DFT results

Crystal, Space group, Case, Method, Result
tetragonal GaVZr, I4/mmm, -, DFT-HSE06, average DOS within approximately ±0.2 eV of the Fermi level 0.704 states/eV per atom; polycrystalline shear modulus in the Voigt-Reuss-Hill approximation 72.93 GPa; isotropic Young's modulus in the Voigt–Reuss–Hill (VRH) scheme 187.3 GPa; C11 185.9 GPa; C12 150.2 GPa; C13 88.84 GPa
orthorhombic HfNi₅, Cmmm, -, DFT (LDA), average DOS within approximately ±0.2 eV of the Fermi level 0.996 states/eV per atom
rhombohedral Fe₂Se₃, R-3c, -, DFT-r2SCAN, average DOS within approximately ±0.2 eV of the Fermi level 0.509 states/eV per atom
orthorhombic Au₄BaPt, Cmmm, -, DFT (LDA), average DOS within approximately ±0.2 eV of the Fermi level 0.273 states/eV per atom
tetragonal Ge₂Si₂VW, P4mm, -, DFT-PBEsol, average DOS within approximately ±0.2 eV of the Fermi level 0.336 states/eV per atom; polycrystalline shear modulus in the Voigt-Reuss-Hill approximation 150.6 GPa; isotropic Young's modulus in the Voigt–Reuss–Hill (VRH) scheme 355.2 GPa; C11 312.0 GPa; C12 143.0 GPa; C13 91.62 GPa
tetragonal Ru₂TiY, P4/mmm, -, PBEsol+SOC, average DOS within approximately ±0.2 eV of the Fermi level 0.512 states/eV per atom
monoclinic Pb₃Se₄, C2/m, fixed Sn₃Se₄ cell, AM05, average DOS within approximately ±0.2 eV of the Fermi level 0.459 states/eV per atom
GaZn5, P-6m2, -, r²SCAN+SOC, average DOS within approximately ±0.2 eV of the Fermi level 0.201 states/eV per atom
orthorhombic Ga₃Hf₂Zr, Cmmm, (001) in-plane biaxial strain of +1.5%, r²SCAN+SOC, average DOS within approximately ±0.2 eV of the Fermi level 0.626 states/eV per atom; elastic strain energy 4.642 meV/atom; mean in-plane normal stress in the tension-positive convention 2.641 GPa
tetragonal Ge₂LaPdZn, I-4m2, (110) in-plane biaxial strain of -1%, DFT-r2SCAN, average DOS within approximately ±0.2 eV of the Fermi level 0.243 states/eV per atom; elastic strain energy 2.042 meV/atom; mean in-plane normal stress in the tension-positive convention -1.716 GPa
cubic LiNi₄Sb, F-43m, -, r²SCAN+rVV10, average DOS within approximately ±0.2 eV of the Fermi level 0.837 states/eV per atom
trigonal SeZr₂, P-3m1, -, mBEEF, average DOS within approximately ±0.2 eV of the Fermi level 0.330 states/eV per atom; average v_F 2.929 10⁵ m/s